Experimentally, unstrained MgSe (rock salt, Fm-3m) has a refractive index of 2.44 (at 589 nm). At the DSH level, zinc-blende MgSe (F$\bar{4}$3m, #216) ((001)-plane biaxial strain: +3%, cell clamped out of plane) shows an energy at which optical absorption first reaches 10 per micrometre of 5.036 eV, a reflectivity R(λ = 589 nm) of 11.74 %, a n(589 nm) of 2.042, an absorption index k at 589 nm of 0.000, a n(193 nm) of 3.118 and an absorption index k at 193 nm of 1.087.

According to r²SCAN+D3(BJ), Hf$_{2}$Se$_{10}$Sn$_{2}$Zr (P$\bar{3}$m1, #164) ((0001)-plane biaxial strain: +2%, cell clamped out of plane) has a strain energy of 8.775 meV atom⁻¹ and an average in-plane stress (σ$_{xx}$ + σ$_{yy}$)/2 (tensile > 0) of 2.690 GPa.

According to TPSSh, HgPbSeTe (P3m1, #156) has a calculated E$_{g}$^dir of 0.281 eV.

At the DFT-r2SCAN level, Ag$_{2}$Cu$_{2}$Pt$_{3}$ (I4mm, #107) shows a formation energy per atom of -0.04 eV atom⁻¹.

According to PET-OMat-S (machine-learned potential), AlIr$_{2}$Nb (Fm$\bar{3}$m, #225) has a mean atomic volume of 15.6 A^3/atom.

At the DFT-PBEsol level, La$_{2}$MnO$_{4}$ (I4/mmm, #139) shows a magnetic moment of 0.51 μ_B/atom.

According to DFT-r2SCAN, Rh3Ag2In (P4/mmm) has a magnetic moment of 0.30 μ_B/atom.

According to DFT-PBEsol, F$_{6}$GeMg (P$\bar{3}$1c, #163) has an energy at which optical absorption first reaches 10 per micrometre of 6.585 eV, a reflectivity R(λ = 589 nm) of 3.624 %, a n(589 nm) of 1.470, an absorption index k at 589 nm of 0.000, a n(193 nm) of 1.679 and an absorption index k at 193 nm of 0.132.

At the BEEF-vdW level, S$_{8}$TiVZr$_{2}$ (P$\bar{3}$m1, #164) (at a pressure of 1 GPa) shows a mean atomic volume of 21.3 A^3/atom.

At the optB88-vdW level, beta-O (at a pressure of 1.5 GPa) shows a magnetic moment of 1.00 μ_B/atom.

According to DFT-r2SCAN, Mg$_{3}$S$_{2}$Te (P6$_{3}$mc, #186) has a CBM effective mass of 0.27 m0.

At the rMGGAC level, Fe3PtPdNi7 (Pmmm) shows a D(E) averaged from about 0.4 eV below to about 0.4 eV above E$_{F}$ of 0.658 states/eV per atom, a spin polarisation of the electronic states near the Fermi level of -54.11 % and a max. atomic spin moment m$_{s}$ of 3.328 μB.

According to MVS, C$_{6}$Hf$_{5}$Mo (C2/m, #12) has a D(E) averaged from about 0.4 eV below to about 0.4 eV above E$_{F}$ of 0.269 states/eV per atom.

At the PET-OMat-S (machine-learned potential) level, Co$_{3}$Ni$_{7}$ (Amm2, #38) shows a polycrystalline shear modulus in the Voigt-Reuss-Hill approximation of 96.61 GPa, a VRH-averaged elastic modulus E of 247.6 GPa, a VRH Poisson's ratio of 0.281, a v$_{L}$ (polycrystal) of 5.926 km/s, a transverse acoustic velocity v$_{T}$ in polycrystalline form of 3.268 km/s and a θ$_{D}$^el of 490.7 K.

According to WC, HfZrMn4 (F-43m) (spins up-up-down-down) has a D(E) averaged from about 0.2 eV below to about 0.2 eV above E$_{F}$ of 1.599 states/eV per atom.

According to DFT-PBEsol, CoInO$_{6}$Sr (P$\bar{3}$1c, #163) (remark: doubtful: two programs disagree under PBEsol) has a formation energy per atom of -1.23 eV atom⁻¹.